First-principles data

compound & system & functional & remark & formation energy per pair of surface charges from the clean film and HCl (negative when energetically favoured) [eV] \\
\hline
freestanding AlN thin film with (0001) orientation and 6 cation layers derived from the wurtzite structure (P63mc) & 2×2 cell, with 1 × (Cl⁻ added on the positive face and H⁺ added on the negative face) per 33 Å² cell, faces named by its polarization as cut & r2SCAN+rVV10 & not checked against measurements; the film left that phase as it relaxed, and what it became depends on the search; the bare film is only metastable & -9.247 \\